Computed values

r²SCAN predicts that the (101̄1) CaAs₂O₆ surface (space group P3̄1m, no. 162) has an E_ads(H₂O) on a metal or metalloid ion of -1.12 eV, an E_ads(NH₃) on a metal or metalloid ion of -1.08 eV and an E_ads(H₂O) − E_ads(NH₃) on a metal or metalloid ion of -0.03 eV.
r²SCAN gives the (0001) Ba₃Mn₂O₈ surface (space group R3̄m, no. 166) an E_ads(H₂O) on a metal or metalloid ion of -0.86 eV, an E_ads(CO) on a metal or metalloid ion of -0.28 eV and an E_ads(CO) − E_ads(H₂O) on a metal or metalloid ion of 0.58 eV.
r²SCAN predicts that the (121) surface of YVO3 (space group Pnma) (remark: with the H2O split) has an E_ads(H₂O) on a metal or metalloid ion of -1.85 eV and an E_ads(CO) − E_ads(H₂O) on a metal or metalloid ion of 0.82 eV.
r²SCAN predicts that the (101̄4) calcite-type GaBO₃ surface (space group R3̄c, no. 167) (on: cation) has an E_ads(H₂O) on a metal or metalloid ion of -1.25 eV, an E_ads(NH₃) on a metal or metalloid ion of -1.51 eV and an E_ads(H₂O) − E_ads(NH₃) on a metal or metalloid ion of 0.27 eV.
r²SCAN+U gives the (112̄0) Mn₃WO₆ surface (space group R3̄, no. 148) (remark: with the H2O split) an E_ads(H₂O) on a metal or metalloid ion of -1.74 eV.
r²SCAN+U predicts that the (101̄4) calcite-type VBO₃ surface has an E_ads(H₂O) on a metal or metalloid ion of -1.27 eV, an E_ads(CO) on a metal or metalloid ion of -0.78 eV and an E_ads(CO) − E_ads(H₂O) on a metal or metalloid ion of 0.49 eV.
r²SCAN gives the (011̄1) 1:2 ordered perovskite Ba₃MgTa₂O₉ surface (on: cation) (remark: with the H2O split) an E_ads(H₂O) on a metal or metalloid ion of -1.77 eV and an E_ads(CO) − E_ads(H₂O) on a metal or metalloid ion of 1.13 eV.
r²SCAN predicts that the (010) surface of CaMn4O8 (space group P21/c) (on: cation) has an E_ads(H₂O) on a metal or metalloid ion of -0.98 eV, an E_ads(NH₃) on a metal or metalloid ion of -0.92 eV and an E_ads(H₂O) − E_ads(NH₃) on a metal or metalloid ion of -0.05 eV.